Computed values

Task: estimate the r2SCAN meta-GGA result for RhAuF₆ [R3̄].
Answer: heat of formation -1.43 eV/atom

Q: What does r²SCAN+rVV10 give for Na5CaDy3Cl16 [P2]?
A: The heat of formation is -2.46 eV/atom.

Task: estimate the r2SCAN meta-GGA result for Au3InPb [P21/c].
Answer: heat of formation -0.13 eV/atom

Task: estimate the r²SCAN+rVV10 result for Cs5TeCl4 [I4/m].
Answer: heat of formation -2.05 eV/atom

Task: estimate the r²SCAN+rVV10 result for Pd₃Ca₂Ge [R3̄m].
Answer: heat of formation -0.80 eV/atom

In the lab, MgWO4 (P2/c) shows a formation enthalpy of -1515.9 kJ/mol (298.15 K, emf).
Task: estimate the rev-vdW-DF2 result for magnesium tungstate [F4̄3m].
Answer: heat of formation -2.48 eV/atom

Q: What does r2SCAN meta-GGA give for HoZrN2 [R-3m]?
A: The heat of formation is -2.01 eV/atom.

Q: What does r²SCAN+U give for CeGeO4 [I41/a]?
A: The heat of formation is -2.82 eV/atom.

Q: What does r2SCAN meta-GGA give for Mo₆EuS₈ [R3̄]?
A: The heat of formation is -1.06 eV/atom.

Q: What does DFT (PBE) give for yttrium disilicide [P6/mmm]?
A: The heat of formation is -0.54 eV/atom.

Q: What does DFT (PBE) give for Os₃ReZrCe [P3̄m1]?
A: The heat of formation is -0.26 eV/atom.

Task: estimate the r2SCAN meta-GGA result for Re₃Cu₂Se₆ [C2/c].
Answer: heat of formation -0.34 eV/atom

Task: estimate the r²SCAN+rVV10 result for La₂GeI₂ [P3m1].
Answer: heat of formation -1.45 eV/atom

Task: estimate the r²SCAN+U result for Mn₈Sr₈O₂₁ [P2/m].
Answer: heat of formation -2.58 eV/atom

Task: estimate the r2SCAN meta-GGA result for ThIr3Si2 [Imma].
Answer: heat of formation -1.02 eV/atom

Q: What does r2SCAN meta-GGA give for CoUTe2 [P4/nmm]?
A: The heat of formation is -0.47 eV/atom.